rock-salt radium oxide(110), 16.0-Å-thick slab by HSE06 -> conduction band minimum below the vacuum level 0.99 eV
Ga2BAs2Sb [Imm2], (100) surface, 5.8 Å film by HSE06 -> conduction band minimum below the vacuum level 4.74 eV
antiferroelectric potassium cyanide(001), 5.3-Å-thick slab by PBEsol -> conduction band minimum below the vacuum level 1.10 eV
Pb2S3Sn(100) [Immm], 8.3-Å-thick slab by TASK -> conduction band minimum below the vacuum level 2.46 eV
AsAu2RbS4(001) [I222], 8.6-Å-thick slab by GAM -> conduction band minimum below the vacuum level 3.68 eV
GeMgO6Y2(11-20) [R-3], 8.1-Å-thick slab by HSE06 -> conduction band minimum below the vacuum level 2.29 eV
Cu2Se2Sr(10-11) [P-3m1], 9.5-Å-thick slab by TASK -> conduction band minimum below the vacuum level 1.37 eV
roterbärite (BiCuPdSe3), (001) facet, 6.7-Å-thick slab by r2SCAN+D3(BJ)-ATM -> conduction band minimum below the vacuum level 4.50 eV